time-dependent r2SCAN predicts that Ca₂GdRuO₆ (calcium gadolinium ruthenium oxide) (space group P2₁/c) has a main peak of electron energy loss by TDDFT of 36.7 eV.
Boltzmann equation in r2SCAN+U, with O's mass set to 64 gives double perovskite La₂NiTiO₆ (temperature: 300, mass of: O, mass: 64.0) (remark: without scattering by spins) a mean lattice thermal conductivity at 300 K by the Boltzmann equation in r2SCAN+U, with one element's mass changed of 3.24 W/(m K), a lattice thermal conductivity in its best direction at 300 K by the Boltzmann equation in r2SCAN+U, with one element's mass changed of 3.51 W/(m K), a lattice thermal conductivity in its worst direction at 300 K by the Boltzmann equation in r2SCAN+U, with one element's mass changed of 3.04 W/(m K), a ratio of the best direction's lattice thermal conductivity to the worst's at 300 K by the Boltzmann equation in r2SCAN+U, with one element's mass changed of 1.15, a mean lattice thermal conductivity with one isotope of each element at 300 K by the Boltzmann equation in r2SCAN+U, with one element's mass changed of 3.25 W/(m K) and a lattice thermal conductivity along a at 300 K by the Boltzmann equation in r2SCAN+U, with one element's mass changed of 3.51 W/(m K).
DFT (r2SCAN) gives the (101) surface of Sr2MgWO6 (space group I4/m) a surface energy of 1.37 J/m2.
DFT (r2SCAN) gives Mg₃SeS₂ (space group C2/c) a net moment of 0.00 μB/atom.
r2SCAN+rVV10 gives BaZnSbF (space group P4/nmm) a bulk modulus of 49 GPa.
r2SCAN+U+rVV10 gives CaMoO₃ (calcium molybdenum oxide) (space group Pnma) a bulk modulus of 182 GPa.
hybrid DFT (HSE06) gives Na2CdTeS (space group P3m1) a theoretical least direct gap of 2.21 eV.
DFT (r2SCAN) gives Sc₆Te₂Se (space group C2/m) a density of 4.89 g/cm³, an energy above competing phases of 28 meV/atom, a cohesive energy of 4.47 eV/atom and a states at Fermi level of 0.59 per eV per atom.